First-principles data

Q: What does isotropic Eliashberg theory in PBEsol give for La4InAl3 in Amm2?
A: The superconducting transition temperature from isotropic Eliashberg theory is 0.0 K.